The etch step (*Si)CF3 + HF(g) → *SiF + CHF3(g) (HF breaking the last C-Si back bond; once the site has reacted with 2 F2; C in place of the reacting Si atom) on (100) silicon with a 2×1 dimer reconstruction and every dimer atom singly F-terminated (periodic slab with a lateral area of 1.18 nm²) was studied in transition-state theory on r²SCAN+rVV10 (remark: this method missed its lab check on barriers), where its base-10 logarithm of the reaction rate in s⁻¹ per unoccupied site, starting from the gaseous reactant at 1 Torr and 25 °C equals -21.7, its base-10 logarithm of the reaction rate in s⁻¹ per unoccupied site, starting from the gaseous reactant at 1 Torr and 250 °C equals -11.0, its base-10 logarithm of the reaction rate in s⁻¹ per unoccupied site, starting from the gaseous reactant at 1 Torr and 600 °C equals -5.1, its log10 of the elementary-step rate constant in s⁻¹ from the adsorbed state at T = 25 °C equals -18.1, its log10 of the elementary-step rate constant in s⁻¹ from the adsorbed state at T = 250 °C equals -4.9 and its log10 of the elementary-step rate constant in s⁻¹ from the adsorbed state at T = 600 °C equals 2.1.
Within transition-state theory on RPBE//r²SCAN+rVV10, the reaction O-Hf(NEtMe)3* + HCOOH → O-Hf(NEtMe)2(O2CH)* + HNEtMe (co-reactant's ligand exchange; following O-H* + Hf(NEtMe)4 → O-Hf(NEtMe)3* + HNEtMe; the grafted Hf is bonded to one O and one OH of the surface) on α-cristobalite SiO2(101) with 4.9 single silanols per nm² (1.63 nm² cell) (remark: r2SCAN+rVV10 missed its lab check on barriers; a higher saddle may lie on the way; a lower path may exist; the saddle may be that of another motion) is found to have a log₁₀ of the rate of crossing the barrier from the gas, per free site, in s⁻¹, at p = 1 Torr and T = 100 °C of -5.7, a log₁₀ of the rate of crossing the barrier from the gas, per free site, in s⁻¹, at p = 1 Torr and T = 200 °C of -4.4, a log₁₀ of the rate of crossing the barrier from the gas, per free site, in s⁻¹, at p = 1 Torr and T = 300 °C of -3.6 and a log₁₀ of the rate of crossing the barrier from the gas, per free site, in s⁻¹, at p = 1 Torr and T = 400 °C of -3.0.